- Ti₃Mo₂Pt (Cmmm, #65): DFT-r2SCAN 400–700 nm absorption cross section per volume of a sphere in water in the small-particle limit 12 μm²/μm³, 700–1350 nm absorption cross section per volume of a sphere in water in the small-particle limit 3.7 μm²/μm³
- BaCu₂GaGe (P4/nmm, #129): DFT-r2SCAN 400–700 nm absorption cross section per volume of a sphere in water in the small-particle limit 27 μm²/μm³, 700–1350 nm absorption cross section per volume of a sphere in water in the small-particle limit 5.5 μm²/μm³
- Y3Zn4Ga4 (Immm): DFT-r2SCAN 400–700 nm absorption cross section per volume of a sphere in water in the small-particle limit 10 μm²/μm³, 700–1350 nm absorption cross section per volume of a sphere in water in the small-particle limit 4.2 μm²/μm³
- La₂Pt₄In₅ (Fmmm, #69): DFT-r2SCAN 400–700 nm absorption cross section per volume of a sphere in water in the small-particle limit 18 μm²/μm³, 700–1350 nm absorption cross section per volume of a sphere in water in the small-particle limit 6.6 μm²/μm³
- Ba₄Rh₃NbO₁₂ (R3̄m, #166): DFT-r2SCAN 400–700 nm absorption cross section per volume of a sphere in water in the small-particle limit 1.7 μm²/μm³, 700–1350 nm absorption cross section per volume of a sphere in water in the small-particle limit 5.6 μm²/μm³
- Sr2MgAu2 (C2/m): DFT-r2SCAN 400–700 nm absorption cross section per volume of a sphere in water in the small-particle limit 42 μm²/μm³, 700–1350 nm absorption cross section per volume of a sphere in water in the small-particle limit 5.3 μm²/μm³
- Ca₄Zn₃Ge (R3̄m, #166): DFT-r2SCAN 400–700 nm absorption cross section per volume of a sphere in water in the small-particle limit 27 μm²/μm³, 700–1350 nm absorption cross section per volume of a sphere in water in the small-particle limit 7.7 μm²/μm³
- Ba₄Pt₃Cu (Pmm2, #25): DFT-r2SCAN 400–700 nm absorption cross section per volume of a sphere in water in the small-particle limit 15 μm²/μm³, 700–1350 nm absorption cross section per volume of a sphere in water in the small-particle limit 6.2 μm²/μm³